First-principles data

Q: What does DFT-LDA give for As2CaPd2 (space group I4/mmm) (biaxial ε∥ = -4.5%, (001) plane) (remark: doubtful)?
A: The E_strained − E_unstrained is 28.37 meV atom⁻¹.

Q: What does MACE-MPA-0 (machine-learned potential) give for ClMg2P (space group R3m) (biaxial ε∥ = +1.2%, (0001) plane)?
A: The E_strained − E_unstrained is 2.120 meV atom⁻¹ and the mean biaxial stress (tension positive) is 1.104 GPa.

Task: estimate the PET-OMAD-S (machine-learned potential) result for Ge3N4 (space group P31c) (-1% biaxial strain in the (10-10) plane).
Answer: E_strained − E_unstrained 2.547 meV atom⁻¹ and mean biaxial stress (tension positive) -3.295 GPa

Task: estimate the DFT-LDA result for niobium monophosphide (space group I41md) (uniaxially strained by -2% along [001]).
Answer: E_strained − E_unstrained 4.542 meV atom⁻¹ and uniaxial stress (+ tensile, − compressive) -4.553 GPa

Q: What does r²SCAN give for N3TaZr2 (space group I4/mmm) (uniaxially strained by +1.5% along [100]) (remark: doubtful)?
A: The E_strained − E_unstrained is 1.946 meV atom⁻¹.

Task: estimate the MACE-MPA-0 (machine-learned potential) result for c-boron nitride (biaxial ε∥ = +1%, (001) plane).
Answer: E_strained − E_unstrained 2.960 meV atom⁻¹ and mean biaxial stress (tension positive) 7.906 GPa

Task: estimate the GFN1-xTB (tight binding) result for 2H-tungsten(IV) selenide (biaxial ε∥ = -2.4%, (0001) plane).
Answer: E_strained − E_unstrained 14.36 meV atom⁻¹ and mean biaxial stress (tension positive) -5.295 GPa

Q: What does PET-MAD-S 1.6 (machine-learned potential) give for lanthanum hexaboride (space group Pm-3m) (biaxial ε∥ = -3%, (111) plane)?
A: The E_strained − E_unstrained is 14.46 meV atom⁻¹ and the mean biaxial stress (tension positive) is -7.692 GPa.

Task: estimate the GGA-PBE result for cerussite (lead(II) carbonate) (space group Pnma) (biaxial ε∥ = -1%, (001) plane).
Answer: E_strained − E_unstrained 0.775 meV atom⁻¹ and mean biaxial stress (tension positive) -0.695 GPa

Q: What does MEAM (force field) give for CoFe3Ni8 (space group Pmmm) (biaxial ε∥ = -3.6%, (001) plane)?
A: The E_strained − E_unstrained is 29.07 meV atom⁻¹ and the mean biaxial stress (tension positive) is -12.14 GPa.

Task: estimate the GGA-PBEsol result for Ag4TeO5 (space group P-1) (-1% biaxial strain in the (010) plane).
Answer: E_strained − E_unstrained 0.953 meV atom⁻¹ and mean biaxial stress (tension positive) -0.886 GPa

Task: estimate the RPBE result for FeIr3Sn4 (space group R3) (biaxial ε∥ = +1.6%, (0001) plane) (remark: not the ground state; doubtful: it includes the strain energy of another functional's geometry).
Answer: E_strained − E_unstrained -6.313 meV atom⁻¹